Computed values

Task: estimate the PBEsol ΔSCF on r2SCAN+rVV10 geometries result for a surface Mo atom (bonded to O and 10 Mo, and to Cl of the adsorbate; 1.1 Å below the adsorbate-free surface's top heavy atom) beside reacted HCl (split into Cl (on Mo) and H (on Mo)) on Mo(110) slab with a p(2×1) array of O adatoms in threefold-coordinated hollows (½ monolayer) (at a coverage of 0.89/nm²) (remark: other products may be lower).
Answer: Mo 3d5/2 core-level binding energy (CLBE, Fermi-level reference, aligned to one measured peak) 228.07 eV and binding energy offset of the molybdenum 3d5/2 photoemission peak from the substrate's own peak 0.17 eV